hydroxylated m-ZrO₂(-111) with 4.5 × 10¹⁴ bridging OH/cm², inhibitor layer of 3-hexyne (bound by hexyne + H* → C6H11*), in-plane cell area 1.33 nm²
functional: rev-vdW-DF2//r2SCAN+rVV10
remark: r2SCAN+rVV10 missed its lab check on layers' densities and losses; sensitive to the site; this layer may not form
saturation coverage, until sites run out or further molecules gain over 0.5 eV less than the first: 3.0 molecules per nm²

F-doped silicon oxide (SiOF) with 7 at.% F (amorphous Si₃₆F₈O₆₈ model), one He atom, saddle point at one simulation cell's bottleneck, Si9O9 ring, centered 1.73 Å from the closest atom of the pristine glass, closest contact He···F = 2.23 Å
functional: r2SCAN+rVV10
remark: the glass is a bond-switching model
He Bader charge: -0.01 e
max. glass-atom displacement: 0.56 angstrom
glass-network distortion energy ΔE_dist: 0.12 eV

gas-phase dissociation C2F5CH=CH2 → CH2CHCF2 + CF3, parent molecule: 3,3,4,4,4-pentafluoro-1-butene
functional: PBE0-D3(BJ)//ωB97X-D3(BJ)
remark: not checked against measurements
bond dissociation energy (BDE) at 0 K: 3.24 eV

alpha-quartz SiO₂ (P3₂21), potassium-carbon pair (Kᵢ–C(Si)), charge 0, C1 symmetry, local vibrational mode: the highest of 3, mainly a stretch of O-C
functional: PBEsol at r2SCAN's lattice
remark: its lab check passed, but had no case like this
harmonic vibrational frequency: 1342 cm^-1

electron-impact fragmentation of HfF₄(PH₃) gas into the anion HfF₄⁻ and the cation PH₃⁺
functional: PBE0-D3(BJ)//ωB97X-D3(BJ)
remark: not checked against measurements
thermochemical threshold Eth(0 K): 9.72 eV

amorphous In-Ga-Zn-O (In:Ga:Zn = 4:2:3), In atom (with a share of the trapped electrons; neighbours O at 2.15, 2.16, 2.16, 2.27 and 2.52 Å; nearest metal In at 3.09 Å; 1.73 Å from the defect) at an O vacancy (charge 0; the missing O was bonded to 3 In and 1 Zn; nearest metals In at 1.7 Å, In at 2.1 Å, Zn at 2.4 Å, In at 2.7 Å and Zn at 3.1 Å)
functional: r2SCAN
remark: such values missed their lab check, which had only other elements; a learned potential made the glass; it may ionize in a larger cell
QCC C_Q for In-115: 128 MHz
asymmetry ηQ of the quadrupole coupling tensor: 0.72

Al3Ti (I4/mmm), antisite disorder, D022 structure, long-range order parameter 0.89, where 1 is ordered and 0 random
functional: PBEsol
smallest nearest-neighbour separation between titanium atoms: 2.72 angstrom
minimum interatomic distance r_min for Ti-Al pairs: 2.66 angstrom
smallest nearest-neighbour separation between aluminum atoms: 2.67 angstrom

Sn(NMe2)4 adsorbed on bare monoclinic HfO2(-111), coverage 0.76 per nm², intact
functional: ωB97M-V//r2SCAN+rVV10
remark: not checked against measurements
adsorbate binding energy Eb (more negative = stronger binding): -3.61 eV

adsorption layer of NH on the (210) facet of TiSi (silicon termination, cell edges b < c < a), slab cell with a surface area of 0.97 nm²
functional: rev-vdW-DF2
surface work function at 12.3 adsorbates/nm²: 2.63 eV
mean Bader partial charge summed over each adsorbate, at 12.3 adsorbates per square nanometer: -1.32 e

hydroxylated (111) surface of MgO with a bridging OH coverage of 13.1 nm⁻², C atom (in C2H5S, which has no bond to the surface; bonded to 2 H, C and S) of the adsorbed product of the step OH* + EtSH → SEt* + H2O, coverage 1.09 × 10¹⁴ cm⁻²
functional: r2SCAN+rVV10
remark: the product may have lower forms
length of the C–H bond: 1.09 angstrom
C–C bond length: 1.52 angstrom
length of the C–S bond: 1.83 angstrom
height relative to the topmost heavy atom of the surface before adsorption: 2.4 angstrom

the reaction WO2* → WO* + O* on Si-terminated tetragonal WSi2(112)
functional: optB88-vdW//rev-vdW-DF2
remark: this method puts whole depositions too far uphill; the surface itself rearranges
surface reaction energy ΔE, each adsorbate in its own cell: 0.20 eV

zincblende Si₀.₅Ge₀.₅, fluorine interstitial (Fᵢ), alloy with ordered site occupancy, spin-only moment 0 μ_B at charge state +1, 1 μ_B at charge state 0
functional: DD-r2SCAN
remark: the same atoms are lower as another defect; one charge is never the lowest (negative U); such barriers missed their lab check, and real ones can be far lower
ΔEb for e⁻ capture (Marcus), initial charge state +1: 0.00 eV
classical hole trapping barrier from configuration-coordinate potential energy curves, defect charge 0 before capture: 0.20 eV
Marcus barrier for hole capture in charge state 0: 0.27 eV